Calculated properties

La3AgSn3 (Cmcm), (001) surface; r2SCAN; γ_surf 0.68 J m-2
Hf2Ta2Al3(21-30) (P6/mmm); r2SCAN; γ_surf 2.27 J m-2
TiSi2O6 (C2/c); HSE06; computed band-gap energy 5.31 eV
FeO (C2/c); r2SCANh; total magnetic moment per atom 0.00 Bohr magnetons per atom
Y2CuSe (Cmcm); r2SCAN; total magnetic moment per atom 0.00 Bohr magnetons per atom
Ca8Mg8ZrO4(AsO4)7F8 (C2); r2SCANh (remark: the magnetic order is undecided); total magnetic moment per atom 0.02 Bohr magnetons per atom
Sr3BiN (Pm-3m); r2SCANh; heat of formation -1.08 eV/atom
HfCrCo(102) (Amm2); r2SCAN; γ_surf 2.42 J m-2
Mn6FeZnN2(001) (P4/mmm); r2SCAN; adsorption energy of the undissociated H2 molecule with the r²SCAN meta-GGA -0.06 eV
GeAs (C2/m); vdW-DF-cx; heat of formation -0.03 eV/atom
MgBe15Te8S8 (C2); r2SCANh; atomic volume 18.6 Å³/atom
BiCdO3 (R3); r2SCAN+rVV10; atomic volume 14.2 Å³/atom
Y2Ir2Ge(112) (Immm); r2SCAN; γ_surf 1.26 J m-2
ZrFeSi (Pnma); r2SCAN+rVV10; calculated density 6.34 g/cm3; energy above the convex hull of competing phases -35 meV atom⁻¹; E_coh 5.96 eV/atom; DOS at the Fermi level 0.24 per eV per atom
CaTa2C3 (P-3m1); r2SCAN; heat of formation -0.43 eV/atom
NiIr4(312) (I4/m); r2SCAN; workfunction 4.80 eV
Al32Sb16AsP15(100) (I-4); r2SCAN; γ_surf 1.47 J m-2
Rb2Mn3S4 (Ibam); r2SCAN+rVV10; particle elongation (Gibbs–Wulff construction) 1.03; flatness of the Wulff construction 1.475; percentage area of the main crystallographic form in the equilibrium habit 57 %; area-weighted mean surface energy from the Wulff construction 0.56 J m-2; formation energy of a 5 nm nanoparticle -1.204 eV/atom; sphericity Ψ of the equilibrium particle shape 0.91
Bi2Sn3Se6 (R-3m); HSE06; computed smallest valence-to-conduction band separation at the same k-point 0.55 eV; computed energy gap including spin-orbit interaction 0.19 eV; calculated density 6.55 g/cm3; energy above the convex hull of competing phases 23 meV atom⁻¹ [expt.: Bi2Sn3Se6 (cubic, Fm-3m): density = 6.5578 g/cm³ (calculated from X-ray cell)]
CoIn24As7Te24 (P1); r2SCAN+rVV10 (remark: the magnetic order is undecided); total magnetic moment per atom 0.04 Bohr magnetons per atom
Ba2CaTeO6 (Fm-3m); r2SCAN+rVV10; heat of formation -2.71 eV/atom
NaErP2S6 (P-1); r2SCAN; heat of formation -1.08 eV/atom
HgZn2Te3 (Cmc21); the study of doping limits (r2SCAN+rVV10, against HSE06's band edges); E_CBM − E_pin for n-type doping 0.36 eV; p-type doping limit above the VBM -0.47 eV
Zr15MnSi16 (C2), isolated Mn solute atom; r2SCAN; solution energy E_sol of the solute 0.45 eV; change in supercell volume induced by a single dopant atom -4.0 Å3; binding energy of the impurity-vacancy pair 0.17 eV
Sc18In12Te36Cl (P-1), no spin; r2SCAN+rVV10; calculated density 5.44 g/cm3; E_coh 4.01 eV/atom; DOS at the Fermi level 0.171 per eV per atom
Zr5NiGe3 (P63/mcm); r2SCAN; computed band-gap energy 0.00 eV
Y3InSe6 (Cmc21); r2SCAN+rVV10; K_0 58 GPa
RuPS (P21/c); derived from a search for surface states (r2SCAN); surface-to-bulk band gap ratio (semilocal DFT) 57 %
Sr3Ga2O6 (R3c); r2SCAN+U; total magnetic moment per atom 0.00 Bohr magnetons per atom
Li2ZnF4 (P4122), (001) surface; r2SCAN (remark: may be polar); γ_surf 1.02 J m-2
diopside-type CaMgGe2O6; r2SCAN; self-trapped hole (STH) binding energy 0.794 eV; energy of the self-trapped hole level above the valence band maximum 2.04 eV
La3Pt4Al4 (Immm); r2SCAN; atomic volume 20.5 Å³/atom